DFT results

[r2SCAN+rVV10] Tl2AgGaF6 in R-3, gap: HSE06, wavelength: 589, thickness: 500: calculated Kane energy at the minimum direct band gap = 0.00 eV
[r2SCAN+rVV10] Cs5Na3Br8 in Pmmm, gap: G0W0, wavelength: 589, thickness: 500: calculated Kane energy at the minimum direct band gap = 0.49 eV
[r2SCAN+rVV10] Na2Pd4Pt3S8 in Immm, gap: HSE06, wavelength: 2000, thickness: 500: calculated Kane energy at the minimum direct band gap = 0.00 eV
[r2SCAN+rVV10] Sr3SnSe4 in R3m, gap: HSE06, wavelength: 589, thickness: 500: calculated Kane energy at the minimum direct band gap = 2.76 eV